Simulation summary

Ba₁₀Sb₄O₃ [I4/mmm], (101)-oriented surface by r2SCAN → surface energy σ 0.4 J/m2
Ca₅Au₂ intermetallic [C2/c], (111)-oriented surface by r2SCAN → surface energy σ 0.6 J/m2
AgAsS2 [R-3], (10-11) surface by r2SCAN+rVV10 → surface energy σ 0.3 J/m2
SrNiIn₄ intermetallic [Cmcm], (130)-oriented surface, spin-paired calculation by r2SCAN → surface energy σ 0.8 J/m2
C6Te2F12 [P21/c], (010) surface by r2SCAN → surface energy σ 0.0 J/m2
barium magnesium telluride BaMgTe₂ [Pnma], (101)-oriented surface by r2SCAN+rVV10 → surface energy σ 0.4 J/m2
Sc₄CoZn₃ intermetallic [P4/mmm], (001)-oriented surface by r2SCAN → surface energy σ 1.5 J/m2
calcium rhodium phosphide CaRhP [P2₁3], (210)-oriented surface by r2SCAN → surface energy σ 1.2 J/m2